pentaniobium trisilicide (space group I4/mcm, #140), (310) surface / PBEsol / work function 4.1 eV
W11Al4 (space group P-1), (032) surface / r2SCAN / work function 4.8 eV
SnPd5Sc (space group P4/mmm, #123), (001) surface / r2SCAN / work function 4.7 eV
Ru5Zr4Y (space group P4/mmm, #123), (110) surface / r2SCAN / work function 4.0 eV
Ir2SnSb (space group P-6m2), (11-20) surface / r2SCAN+rVV10 / work function 4.8 eV
ReNb (space group Cmmm, #65), (010) surface / r2SCAN / work function 4.6 eV
Ti9C2N4 (space group P-3c1), (0001) surface / r2SCAN / work function 4.5 eV
Al2CdTi (space group P4/mmm, #123), (111) surface / r2SCAN / work function 4.5 eV
Tl8Ba (space group I4/mmm, #139), (112) surface / r2SCAN+rVV10 / work function 3.4 eV
GaRh5Hf2 (space group Pbam, #55), (201) surface / r2SCAN / work function 4.5 eV
CuBaSb2 (space group P4/nmm, #129), (100) surface / r2SCAN+rVV10 / work function 3.7 eV
PdBa4 (space group P2/m, #10), (100) surface / r2SCAN / work function 2.4 eV